First-principles data

rutile MgF2 (P42/mnm), Zr on Mg's site
functional: DFT-r2SCAN
nearest-neighbour Zr–F distance, charge state +1: 2.07 Å
Zr displacement from the ideal lattice site, charge state +1: 0.00 Å
nearest-neighbour Zr–F distance, charge state 0: 2.16 Å
Zr displacement from the ideal lattice site, charge state 0: 0.00 Å

SnF4 adsorbed on the hydroxylated α-Al2O3 (0001) surface (15.3 bridging OH nm⁻²), undissociated, 0.73 molecules/nm²
functional: rev-vdW-DF2//r2SCAN+rVV10
remark: not checked against measurements; at best metastable, as a reacted form is lower in r2SCAN+rVV10; a bond of the surface opens
adsorption energy, defined as E(adsorbate/surface) − E(surface) − E(free adsorbate): -1.96 eV

formation of [Te(HPO4)(OH)5]⁻ and H2O from [TeO(OH)5]⁻ and H3PO4 in aqueous media, ligand, in any protonation state: phosphate
functional: DLPNO-CCSD(T)/CBS//B3LYP-D4 plus ωB97M-V/SMD solvation with no outer waters
remark: not checked against measurements, and ωB97M-V/SMD's mean absolute error on binding constants is 8.1 log units
decimal logarithm of the equilibrium constant K at 25 °C: 8.3

lone zirconium (Zr) atom on free-standing monolayer hexagonal BN with a single B vacancy whose 3 surrounding atoms are O-substituted
functional: HSE06+rVV10 on r2SCAN+rVV10 geometries
remark: not checked against measurements; the highest hop lies on one face, not in the crossing; assumes that the spin changes freely
cross-layer diffusion barrier from the global-minimum site: 1.68 eV